With GGA-PBE, we obtain for Mn<sub>2</sub>OsC<sub>2</sub> (space group P4/mbm) an E<sub>f</sub> of 0.4 eV/atom.